DFT results

product-complex minimum on the gas-phase potential energy surface for the protolysis HfF4 + HI → HfF3I + HF, singlet state | ωB97X-D3(BJ) | d(H–F) for the bond formed by the reaction: 0.95 Å | MBO(H–F) for the bond formed during the reaction: 0.87
reactant complex (RC) of the protolysis InF3(g) + HI(g) → InF2I(g) + HF(g), singlet state | ωB97X-D3(BJ) | d(H–F) for the bond formed by the reaction: 2.71 Å | MBO(H–F) for the bond formed during the reaction: 0.00
gas-phase reaction HF + cyclo[OSiH2OSiH2] → HOSiH2OSiH2F, second reactant: a molecular model of a siloxane ring of two Si; surface modeled: silica | ωB97X-D3(BJ) | reacting H-F bond length in reactant 1: 0.93 Å | Mayer bond order of the first reactant's reacting hydrogen–fluorine bond: 0.97 | R_Si–O (reacting bond in reactant 2): 1.68 Å | Mayer bond order (MBO) of the reactive Si–O bond in the second reactant: 1.06 | q(Si) (Hirshfeld, reacting atom of reactant 2): 0.5 e
entrance-channel complex of the protolysis AlF3(g) + (CH3)2NNH2(g) → Al(CH3N(CH3)NH)F2(g) + HF(g), singlet state | ωB97X-D3(BJ) | d(H–F) for the bond formed by the reaction: 2.55 Å | MBO(H–F) for the bond formed during the reaction: 0.00